First-principles data

Calculations on BiCs2HRb2 (Cmc2_1) with HSE06 yield a calculated lowest direct bandgap of 1.20 eV.